Simulation summary

Si(110) surface with each topmost Si atom bonded to one H atom, etch step (*Si)(*SiH)2SiCl + H2O(g) → (*Si)(*SiH)SiCl(OH) + *SiH2 (H2O breaking the Si-Si chain bond), 1.25 nm² cell / r2SCAN+rVV10 (remark: this method missed its lab check on barriers) / reaction barrier measured from the adsorbed initial state: 2.40 eV / transition state energy ETS referenced to the free reactants: 2.22 eV / Ea (reverse): 1.68 eV
α-cristobalite SiO2(101) with 4.9 F per nm², etch step (*O)3SiF + Cl(g) → (*O)2SiClF + *O• (Cl• breaking the Si-O back bond, from the Si side), 1.63 nm² cell / r2SCAN+rVV10 (remark: this method missed its lab check on barriers; a lower path may exist; semilocal DFT tends to lower or remove radicals' barriers) / reaction barrier measured from the adsorbed initial state: 1.38 eV / Ea (reverse): 0.23 eV / overall reaction barrier, taken as the greatest climb from any state to one after it: 1.38 eV
β-Si3N4 (0001) surface with NH2 and NH densities of 6.0 and 6.0 nm⁻², respectively, reaction N-AlMeCl* + NH3 → N-AlCl(NH2)* + CH4 (co-reactant's ligand exchange; following N-H* + AlMe2Cl → N-AlMeCl* + CH4; the grafted Al is bonded to one N and two NH2 of the surface), 1.50 nm² cell / RPBE//r2SCAN+rVV10 (remark: r2SCAN+rVV10 missed its lab check on barriers) / activation energy with respect to the adsorbed reactant: 1.39 eV / relative energy of the transition state (zero = separated reactants): 1.25 eV / reverse activation barrier with an intermediate as starting state: 2.47 eV
otherwise unpassivated Si(001)-(2×1), reaction PH2* → PH* + H* (decomposition of an adsorbed fragment; the group's H moves to a surface Si atom that is two bonds from its site, and its P atom bonds to a surface Si atom that is two bonds from its site) at the two atoms of one dimer (Ge-PH2 and Ge-H), 2.36 nm² cell / HSE06-D3(BJ)//r2SCAN+rVV10 (remark: r2SCAN+rVV10 missed its lab check on barriers; a bare dimer is flat rather than buckled in some state) / activation barrier: 1.03 eV / energy barrier of the reverse step: 1.33 eV